Simulation summary

Task: estimate the TASK result for a •N=Si2 center near the Si3N4 interface with polar GaN surfaces (5.3 Å from the Ga-face GaN (0001) interface (interface 1) into the amorphous Si3N4) (remark: one site in one model; shallow levels aren't counted).
Answer: thermodynamically stable charge state for EF at the GaN valence band maximum 1 e and q (EF at GaN CBM) -1 e